Within r²SCAN, the point defect Zn_i in TaNi6Al in P63/mmc, No. 194 (remark: with one Ni atom pushed out of its site, with the framework broken) is found to have a binding energy of a single interstitial Zn atom of -4.21 eV. hcp Zr (no spin) was studied in r²SCAN, where its ΔHf equals 0.0 eV atom⁻¹. Within r2SCAN+rVV10, the (20-1) surface of AgCu16Hg8Si7Te24S8 in Cm is found to have an E_surf of 0.5 J/m2. Within r2SCAN, for its lowest face, Y2ZrN3 in P-3m1 is found to have a surface energy of 1.27 J/m2 and a WF of 1.74 eV. The (110) facet of MnFeSn4 in I422, No. 97 was studied in r²SCAN (remark: on the second side of (110), C next to Mn, H to Fe and Mn), where its dissociative adsorption barrier of gas-phase CH4 (r2SCAN) equals 1.497 eV, its r²SCAN co-adsorption energy of adjacent CH4 fragments equals 0.97 eV and its r2SCAN transition-state energy for CH4 dissociation equals 1.50 eV. ZnMoTeO6 in P21212, No. 18 was studied in r2SCAN+D4, where its ΔHf equals -1.7 eV atom⁻¹. Within optB86b-vdW, Ta2Te3 in C2/m, No. 12 is found to have a ΔHf of -0.3 eV atom⁻¹. L12 FePd3 in Pm-3m (double counting: fixed, kelvin: 600) was studied in r2SCAN+DMFT at 600 K with a fixed double counting, paramagnetic, where its DMFT spectral gap in the paramagnetic state equals 0.0 eV, its maximum persistent local moment μ_loc (one Cartesian component, paramagnetic DMFT) equals 3.04 Bohr magnetons and its max. local √⟨m_z²⟩ (DMFT) equals 3.16 Bohr magnetons. When FePd3 (Pm-3m) is measured, the band gap is 0 eV (a metal, no gap). Within the study of doping limits (r2SCAN, against HSE06's band edges), Ag3PS4 in Pmn21, No. 31 is found to have an n-type dopability limit below the conduction-band minimum (CBM) of 1.014 eV. BaUO4 in Pbcm, No. 57 was studied in r²SCAN, where its volume per atom equals 16 Å³ per atom. The (010) facet of TbCuZn2 in Cmcm, No. 63 was studied in RPBE, where its RPBE ΔE_ads(*H) equals -0.37 eV, its E_ads of CH3 (RPBE) equals 0.59 eV and its RPBE adsorption energy of H relative to that of CH3 equals -0.97 eV. ordered SnTe0.25Se0.75 in Pm, No. 6 was studied in HSE, where its computed band gap equals 0.8 eV.